DFT results

formula  space group  case  theory  result
wurtzite gallium mononitride  P6_3mc  +3% shear strain between [0001] and [1-100]  Tersoff (force field)  strain-induced change in total energy 2.624 meV atom⁻¹; shear component of the stress tensor 2.472 GPa
Sn5SSe3Te  R3m  -0.75% uniaxial strain along [0001]  LDA  strain-induced change in total energy 0.200 meV atom⁻¹; stress along the uniaxial loading direction (positive for tension) -0.326 GPa
rhombohedral lanthanum aluminium oxide  R-3c  +1.6% biaxial strain in the (10-10) plane  PBEsol  strain-induced change in total energy 4.698 meV atom⁻¹; average in-plane stress (tensile positive) 5.308 GPa
Bi2O2Se (bismuth oxyselenide)  I4/mmm  +1.5% biaxial strain in the (110) plane  PBEsol+D3  strain-induced change in total energy 4.230 meV atom⁻¹; average in-plane stress (tensile positive) 2.381 GPa
CsCl-type potassium hydride  -  +2.4% biaxial strain in the (001) plane  optPBE-vdW  strain-induced change in total energy 3.105 meV atom⁻¹; average in-plane stress (tensile positive) 1.168 GPa
Ba2LaTaO6  C2/m  -3% biaxial strain in the (001) plane  PBEsol  strain-induced change in total energy 15.95 meV atom⁻¹; average in-plane stress (tensile positive) -5.487 GPa
SrCaCdAsSb  Cmc21  -2% uniaxial strain along [100]  r2SCAN  strain-induced change in total energy 2.976 meV atom⁻¹; stress along the uniaxial loading direction (positive for tension) -1.615 GPa
Ga3PAs2  I-4m2  -1.2% biaxial strain in the (001) plane  GFN1-xTB (tight binding)  strain-induced change in total energy 1.976 meV atom⁻¹; average in-plane stress (tensile positive) -1.149 GPa
ScAl3N4  P3m1  +0.5% biaxial strain in the (0001) plane  PET-MAD-S 1.6 (machine-learned potential)  strain-induced change in total energy 0.615 meV atom⁻¹; average in-plane stress (tensile positive) 1.712 GPa
HRhS2  Pmn2_1  +1% biaxial strain in the (010) plane  rVV10  strain-induced change in total energy 1.594 meV atom⁻¹; average in-plane stress (tensile positive) 1.556 GPa
chalcopyrite copper aluminium disulphide  -  -1.5% biaxial strain in the (110) plane  PBEsol  strain-induced change in total energy 4.049 meV atom⁻¹; average in-plane stress (tensile positive) -2.406 GPa
Si7C  P-4m2  -0.8% biaxial strain in the (110) plane  PET-OMAD-S (machine-learned potential)  strain-induced change in total energy 1.124 meV atom⁻¹; average in-plane stress (tensile positive) -1.348 GPa